{"compound": "H-covered 4H-SiC(0001) with bilayer steps", "system": "band of the C-H stretch of CH bonded to three Si (one mode per cell) at the reacting site before the step H* + H* → H2(g) (at an atom of a step's edge and the lower terrace's nearest (C-H and Si-H); with very narrow terraces), 2.6 nm² cell", "method": "GGA-PBEsol", "band position (harmonic approximation) [cm^-1]": 2947}
{"compound": "amorphous indium gallium zinc oxide with an atomic ratio of In:Ga:Zn = 5:1:3", "system": "O atom (bonded to 3 In and 1 Ga at 1.86 to 2.46 Å), quenched, defect-free, sample ID 4", "method": "r2SCAN meta-GGA", "remark": "such values missed their lab check; a learned potential made the glass", "¹⁷O quadrupolar coupling constant C_Q [MHz]": 3.15, "η (EFG)": 0.75}
{"compound": "amorphous In-Ga-Zn oxide (In:Ga:Zn = 2:3:1)", "system": "O atom (bonded to 2 Ga and 1 Zn; 1.96 Å from the defect) at interstitial H (charge +1; as a hydroxyl; nearest metals Ga at 2.4 Å, Ga at 2.7 Å, In at 2.7 Å, Zn at 2.8 Å and Ga at 2.9 Å)", "method": "HSE06 on r2SCAN geometries", "remark": "such values missed their lab check; a learned potential made the glass", "¹⁷O quadrupolar coupling constant C_Q [MHz]": 4.61}
{"compound": "substitutional Al on the Ta site in amorphous Ta4N", "system": "mean of the per-site values", "method": "r2SCAN meta-GGA", "remark": "a learned potential made the glass", "electrons lost by Al according to Bader charge analysis [e]": 0.89, "V_Bader(Al) [Å3]": 10.7, "Al magnetic moment [μB]": 0.0, "distance between Al and the closest atom [Å]": 2.12}
{"compound": "cyclo[CH2CH2CH2CH2CH2CH2]* + * → cyclo[CH2CH2CH2CH2CH2CH]* + H* over Mo(110)", "method": "r2SCAN+rVV10//rev-vdW-DF2", "remark": "the same calculation in rev-vdW-DF2 missed its lab check", "transition-state energy relative to the adsorbed reactant [eV]": 0.70, "TS energy vs. gas-phase reactant [eV]": -0.05}
{"compound": "amorphous GaZnO_x (Ga/Zn = 1/2)", "system": "Zn atom (with a share of the trapped electrons; neighbours O at 2.00, 2.01 and 2.04 Å; nearest metal Ga at 2.36 Å; 4.55 Å from the defect) at interstitial H (charge -1; as a hydroxyl; nearest metals Ga at 2.3 Å, Ga at 2.5 Å, Ga at 2.6 Å, Zn at 3.1 Å and Zn at 3.1 Å)", "method": "HSE06 on r2SCAN geometries", "remark": "such values missed their lab check; a learned potential made the glass; metals trap two of the electrons, and in HSE06 such forms are almost never as stable as charge +1", "nuclear quadrupole coupling constant C_Q of ⁶⁷Zn [MHz]": -25.9, "η (EFG)": 0.49}
{"compound": "amorphous indium gallium zinc oxide with an atomic ratio of In:Ga:Zn = 3:1:2", "system": "O atom (bonded to 2 In, 1 Ga and 1 Zn; 3.50 Å from the defect) at interstitial H (charge -1; as a hydroxyl; nearest metals Ga at 2.4 Å, In at 2.6 Å, Zn at 2.7 Å, In at 2.7 Å and In at 2.9 Å)", "method": "r2SCAN meta-GGA", "remark": "not checked against measurements; a learned potential made the glass; metals trap two of the electrons, and in HSE06 such forms are almost never as stable as charge +1; includes a lasting rearrangement of the glass; without the cell's charged background, about 0.2 eV higher per unit of positive charge; with the core hole its sign may differ", "initial-state O 1s core-level shift (CLS) from the mean O binding energy in the defect-free film [eV]": 0.10, "O 1s binding energy shift in the initial-state approximation, relative to the same atom without the defect [eV]": -0.04}
{"compound": "free-standing 2H-WSe2 monolayer with Ag at the W site", "method": "HSE06 hybrid DFT", "remark": "such values missed their lab check", "(-1/-2) double acceptor level above the valence band [eV]": 2.28, "(-1/-2) double acceptor level below the conduction band [eV]": -0.20, "(-1/-2) charge transition level relative to the vacuum level [eV]": -3.20}
{"compound": "aqueous-phase attack of the OH⁻ ion that cleaves the Si–N bond of SiF3-NHSiH3 (a cluster representing silicon nitride)", "system": "with 3 extra explicit water molecules and 1 M etchant, via an associative route", "method": "PBE0-D3(BJ)/SMD//B3LYP-D4", "remark": "this method missed its lab check", "free energy of the pre-reaction complex with respect to the isolated reactants at 25 °C [kJ/mol]": 5.6, "Gibbs free energy of the first transition state (Si-O bond formation and H transfer) relative to the separated reactants at 25 °C [kJ/mol]": 36.1, "free energy of intermediate 1 (adduct) at 25 °C with respect to the separated reactants [kJ/mol]": -68.1, "ΔG(separated reactants → TS2) at 25 °C (H transfer) [kJ/mol]": -13.6, "G(INT2, adduct) − G(separated reactants) at 25 °C [kJ/mol]": -18.0, "relative Gibbs energy of intermediate 3 (adduct, 25 °C, separated reactants = 0) [kJ/mol]": -36.0}
{"compound": "dissociation of adsorbed SiH2F into SiHF* and H* on Si-terminated Mo3Si(110)", "method": "rev-vdW-DF2", "remark": "not checked against measurements", "reaction energy with each species adsorbed separately [eV]": 0.12}
{"compound": "clean (110) surface of RuAl", "system": "B atom (bonded to 4 H and B, and to Ru of the surface) of intact adsorbed B2H6, coverage 1.00 × 10¹⁴ cm⁻²", "method": "r2SCAN+rVV10", "remark": "at best metastable, as a reacted form is lower", "distance from B to its nearest bonded H neighbour [Å]": 1.25, "d_max(B–H) [Å]": 1.33, "r(B-B) [Å]": 1.74, "adsorbate–surface B–Ru bond length [Å]": 2.15, "perpendicular height above the outermost heavy atom of the adsorbate-free substrate [Å]": 2.4}
{"compound": "reaction Ir(Me-amd)* → Ir* + Me-amd* on Si-terminated IrSi(011) (axes b < a < c)", "system": "Me-amd: N,N'-dimethylacetamidinate", "method": "harmonic transition-state theory on r2SCAN+rVV10//rev-vdW-DF2", "remark": "the same calculation in rev-vdW-DF2 missed its lab check on barriers", "log10(kf/s⁻¹) at 200 °C": 1.9, "log10(kf/s⁻¹) at 300 °C": 3.8, "log10(kf/s⁻¹) at 400 °C": 5.1, "log10(k_rev/s⁻¹) at 300 °C, per site at unit coverages": 7.4}
{"compound": "amorphous indium gallium zinc oxide with an atomic ratio of In:Ga:Zn = 1:3:2", "system": "Zn atom (bonded to 4 O; 2.52 Å from the defect) at interstitial H (charge +1; as a hydroxyl; nearest metals Zn at 2.4 Å, Zn at 2.5 Å, Ga at 2.6 Å, Zn at 2.7 Å and In at 2.7 Å)", "method": "r2SCAN meta-GGA", "remark": "such values missed their lab check; a learned potential made the glass", "nuclear quadrupole coupling constant C_Q of ⁶⁷Zn [MHz]": 23.7, "η (EFG)": 0.42}
{"compound": "NH2* → NH* + H* on the Si/Ti-terminated C54-TiSi2(131) surface (lattice parameters a < b < c)", "method": "harmonic transition-state theory on optB88-vdW//rev-vdW-DF2", "remark": "the same calculation in rev-vdW-DF2 missed its lab check on barriers", "log10(kf/s⁻¹) at 200 °C": 2.7, "log10(kf/s⁻¹) at 300 °C": 4.5, "log10(kf/s⁻¹) at 400 °C": 5.8, "log10(k_rev/s⁻¹) at 300 °C, per site at unit coverages": -0.2}
{"compound": "Si-terminated ZrSi2(021) surface with an adsorbed layer of atomic fluorine (lattice constants c < a < b)", "system": "supercell area of 0.92 nm²", "method": "r2SCAN+rVV10//rev-vdW-DF2", "remark": "not checked against measurements; the surface itself rearranges; may be far too high, as forms that rebuild the surface were set aside", "E_form per adsorbate (mean, 15.3 nm⁻², F2(g) reference) [eV]": -4.26, "E_form per adsorbate (mean, 17.5 nm⁻², F2(g) reference) [eV]": -4.22, "E_form per adsorbate (mean, 18.6 nm⁻², F2(g) reference) [eV]": -4.17}
{"compound": "MoN", "space_group": "Pnma, orthorhombic", "system": "Ag in solid solution, chemical-potential range limited by precipitation of the pure elements or by vacancies forming spontaneously, without other compounds as competing phases", "method": "optB86b-vdW on r2SCAN geometries", "remark": "not checked against measurements; the perfect host can distort, which makes this less sure; this route is in doubt", "equilibrium interstitial diffusion activation energy Q in the Mo-rich limit, measured from its lowest-energy site [eV]": 8.53, "equilibrium interstitial diffusion activation energy Q in the N-rich limit, measured from its lowest-energy site [eV]": 9.61}